Calculated properties

4H-SiC, substitutional vanadium on the silicon site adjacent to an interstitial fluorine atom, 4H polytype, charge +1, spin 1/2, on the quasi-cubic site of Si, about C1 symmetry, nucleus: V with 1 F at 1.85 Å, 4 C at 1.91 to 2.14 Å and 3 Si at 2.52 to 2.57 Å, part of the defect and with the most spin / HSE06 (remark: transition-metal guests' couplings missed their lab check; the orbital term is left out, and may be large) / Fermi contact contribution to the ⁵¹V hyperfine coupling -107 MHz / vanadium-51 axial hyperfine parameter b (with A∥ = a + 2b) -88.9 MHz